Calculated properties

orthorhombic Ge1 Ti1 Zr1 (Cmcm, no. 63), ε_biax = +2.4% in the (001) plane by PET-MAD-S 1.6 (machine-learned potential) => energy relative to the unstrained structure 13.10 meV atom⁻¹, mean in-plane stress σ∥ (positive = tensile) 4.622 GPa
orthorhombic Al1 B3 N4 (Pmm2, no. 25) by PET-MAD-S 1.6+D3(BJ) (machine-learned potential) => atomic volume 10.9 Å3/atom
SiC (P-6m2), +2.4% biaxial strain in the (0001) plane by HSE06@PBE => calculated minimum vertical band gap 2.409 eV; vs experiment: unstrained SiC (3C, F-43m): smallest direct gap 6.0 eV (298 K)
S1 Se1 Sn1, free-standing 2D crystal by r2SCAN meta-GGA => valence band maximum below the vacuum level 6.51 eV
trigonal Ge3 Si1 (P3m1, no. 156) by rev-vdW-DF2 => atomic volume 23.1 Å3/atom
rock-salt ZrN by DFT-LDA => average DOS within approximately ±0.2 eV of the Fermi level 0.319 states/eV per atom, mean carrier speed at the Fermi energy 10.52 10⁵ m/s, modulus of rigidity (Hill average) 170.6 GPa, polycrystalline Young's modulus (Hill) 426.9 GPa, elastic modulus C11 628.5 GPa, elastic modulus C12 114.5 GPa; vs experiment: shear modulus 160 GPa, Young's modulus 510 GPa (fcc), C11 471 GPa (rock salt), C12 88 GPa (rock salt)
TaWS3Se (P3m1) by LAK => average DOS within approximately ±0.2 eV of the Fermi level 0.384 states/eV per atom
tetragonal Ba1 O2 S1 Ti1 (P4/mmm, no. 123) by MACE-MPA-0 (machine-learned potential) => modulus of rigidity (Hill average) 61.90 GPa, polycrystalline Young's modulus (Hill) 156.9 GPa, elastic modulus C11 191.3 GPa, elastic modulus C12 131.5 GPa, elastic modulus C13 47.56 GPa, elastic modulus C33 189.9 GPa